Crystal & Space group & Method & Result \\
\hline
Al1 Na3 Ni2 O6 & C2 & r2SCAN+U & maximum local magnetic moment 1.67 Bohr magnetons; magnetisation μ$_{0M}$ 0.00 T; energetic preference for ferromagnetism over the lowest-lying alternative ordering -2 meV per magnetic atom \\
Cu3 Gd1 Pt1 Zn1 & R3m & r2SCAN+rVV10 & average volume per atom 14.6 Å^3/atom \\
LiGaBO3 & P-1 & HSE06 & net magnetic moment μ 0.00 μB per atom \\
GaAl3N4 & Pmn21 & HSE06 & net magnetic moment μ 0.00 μB per atom \\